Calculated properties

## InAgSbS4 [Imma]
PET-OMat-S (machine-learned potential) results
G_Hill: 14.80 GPa
Young's modulus (Voigt–Reuss–Hill average): 40.92 GPa
Poisson's ratio (Voigt–Reuss–Hill average): 0.382
longitudinal acoustic velocity (polycrystalline average): 4.055 km/s
shear sound speed (polycrystalline): 1.771 km/s
Debye temperature derived from elastic moduli: 207.1 K

## Sn2Si4C3Ge3 [P1], neutral Sn(Ge) (next to 3 Si and 1 Sn), 24-site supercell
DFT (r2SCAN) results
density of states within about 0.4 eV of the Fermi energy: 0.183 states/eV per atom

## PdPt2Ge4 (11-20) surface [R-3m], 9.9-Å-thick slab
AM05 results
vacuum work function: 4.50 eV

## Zn2SiF8 (010) surface [C2/m], 9.7-Å-thick slab
HISS results
ionisation energy: 10.97 eV

## Ag2MgBa3 [P4/mmm], neutral V(Ag), 24-site supercell
WC results
density of states within about 0.4 eV of the Fermi energy: 0.888 states/eV per atom

## AlAg7 [C2/m], neutral Al(Ag) (next to 12 Ag), 32-site supercell
r2SCAN+D3(BJ) results
density of states within about 0.4 eV of the Fermi energy: 0.274 states/eV per atom

## Y2ScIn2 [P4/mbm]
PET-MAD-S 1.6 (machine-learned potential) results
V/N: 27.3 Å³ per atom

## Pb2K3Cl8 [P-1]
MS1 results
computed VBM–CBM gap: 0.00 eV

## Cu4MgP2, film with its surfaces parallel to the (001) planes, ~9 Å thick, indexed on the ordered crystal's axes, outermost Mg replaced by Ca
hybrid DFT (HSE06) results
vacuum work function: 4.34 eV

## Al8Co2Rh4PtRu [P2/m]
PET-OMat-S (machine-learned potential) results
remark: doubtful: a label or description may not fit the structure that was computed
excess enthalpy over a mechanical mixture of R-3m RuRh2CoAl4 and R-3m PtRh2CoAl4: -10.17 meV per atom

## Al7Co2Fe2 (010) surface [C2/m], 11.1-Å-thick slab
DFT (r2SCAN) results
average nearest-neighbor distance: 2.390 angstrom
slab thickness between the outermost nuclei: 10.22 angstrom
minimum atomic pair distance r_min: 2.324 angstrom

## SnAuCu (110) surface [F-43m], 10.7-Å-thick slab
HSEsol results
vacuum work function: 4.65 eV

## La4Pt3Au [Pm-3m], neutral Au vacancy, 32-atom cell
hybrid DFT (HSE06) results
density of states within about 0.4 eV of the Fermi energy: 0.443 states/eV per atom

## NiCoMo (11-20) surface [P3m1], 6.5-Å-thick slab
vdW-DF-cx results
density of states within about 0.2 eV of the Fermi energy: 1.397 states/eV per atom
DOS spin polarization near EF: -11.00 %
largest on-site spin moment: 1.112 μB

## Na5GaGe2 [P21/m], (100) surface, 11.1 Å film
HISS results
electron affinity (EA): 2.36 eV

## MoRu2Al [P4/mmm], (110) surface, 6.3 Å film
hybrid DFT (HSE06) results
remark: doubtful: it includes the strain energy of another functional's geometry
specific surface energy: 2.78 J m⁻²